Calculated properties

| crystal | case | method | remark | result |
|---|---|---|---|---|
| freestanding (111)-oriented monoclinic ZrO2 (P21/c) thin film with a thickness of 5 cation layers | under +1.5% biaxial strain, clean surfaces | r²SCAN+rVV10 | this method missed its lab check | change from the bulk in the spacing between cation layers 1 and 2 (counted from the surface, mean of both faces) -0.4 %; change from the bulk in the spacing between cation layers 2 and 3 (counted from the surface, mean of both faces) 0.1 % |
| freestanding (001)-oriented monoclinic HfO2 (P21/c) thin film with a thickness of 6 cation layers | each surface carrying 2 added HCl per 26 Å² | r²SCAN+rVV10 | not checked against measurements | change from the bulk in the spacing between cation layers 1 and 2 (counted from the surface, mean of both faces) 1.4 %; change from the bulk in the spacing between cation layers 2 and 3 (counted from the surface, mean of both faces) 0.9 %; change from the bulk in the spacing between cation layers 3 and 4 (counted from the surface, mean of both faces) 0.9 % |